Computed values

Compound; Case; Method; Remark; C_Q(⁶⁷Zn) [MHz]
a-InGaZnO₄ obtained at a quenching rate of 3 K ps⁻¹; "Zn atom (bonded to 4 O; to 5 O without the defect; 3.81 Å from the defect) at an O vacancy holding one H (charge -1; as H on metal; the missing O was bonded to 2 In, 1 Ga and 1 Zn; nearest metals In at 1.3 Å, In at 2.1 Å, Ga at 2.3 Å, Zn at 2.7 Å and Ga at 3.4 Å)"; LAK on r²SCAN geometries; "such values missed their lab check; a learned potential made the glass; metals trap two of the electrons, and in HSE06 such forms are almost never as stable as charge +1"; -23.7